Crystal & Space group & Theory & Computed E$_{g}$ (direct) [eV] \\
\hline
rhombohedral CaMg$_{6}$Hf(BO$_{3}$)$_{6}$ & R$\bar{3}$ & HSE06 & 5.95 \\